Computed values

PBEsol+U predicts that TiSnGe4Si2O16 (space group Pmm2) (remark: doubtful: it includes the strain energy of another functional's geometry) has an enthalpy of mixing ΔH_mix from the Pmmn end members SnGe2SiO8 and TiGe2SiO8 of 3.195 meV per atom.